Calculated properties

HSE12s predicts that Li4ZrS4 (space group I-42m) has a volume per atom of 21.9 Å³/atom.
r2SCAN meta-GGA predicts that Ag2Rh5 (space group I4/mmm) (+3% uniaxial strain along [001], other dimensions held) has an avg. NN distance rNN of 2.684 Å, a d_min(Ag–first shell) of 2.720 Å and a first-shell Ag bond distance (max.) of 3.036 Å.
PBEsol+U gives GdIr (space group P6_3/mmc) a density of states N(E) averaged over approximately EF ± 0.2 eV of 0.897 states/eV per atom, an average band velocity magnitude at EF of 3.590 10⁵ m/s, a spin polarisation near the Fermi level of 2.90 % and a largest on-site spin moment of 6.936 μB.
DFT (PBEsol) gives CaAu2Se2 (space group P-3m1) a shear modulus (VRH average) of 8.16 GPa, a VRH Young's modulus of 23.23 GPa, an elastic constant C11 of 127.5 GPa, an elastic constant C12 of 91.34 GPa, an elastic constant C13 of 25.40 GPa and an elastic constant C33 of 38.77 GPa.
HSE06 hybrid DFT predicts that HfW2S2Se4 (space group P3m1) has a density of states N(E) averaged over approximately EF ± 0.2 eV of 0.212 states/eV per atom.
DFT (PBEsol) predicts that Sr2Au2ZnSi5 (space group Amm2) (uniaxially strained by +0.5% along [100]) has a density of states N(E) averaged over approximately EF ± 0.2 eV of 0.363 states/eV per atom, a ΔE vs. the undeformed cell of 0.089 meV/atom and a uniaxial tensile stress (negative in compression) of 0.349 GPa.
DFT (PBEsol) gives Ta2WMoC2 (space group Pm) a density of states N(E) averaged over approximately EF ± 0.2 eV of 0.411 states/eV per atom, a shear modulus (VRH average) of 163.7 GPa, a VRH Young's modulus of 413.2 GPa, a direction-averaged Drude plasma frequency of 5.277 eV, a mean ρ0 × λ over crystal directions of 10.79 10⁻¹⁶ Ω m² and a Voigt-Reuss-Hill Poisson ratio ν_VRH of 0.262.
LAK gives FePtP (space group P4/nmm) (remark: doubtful: it includes the strain energy of another functional's geometry) an E_f of -0.05 eV atom⁻¹.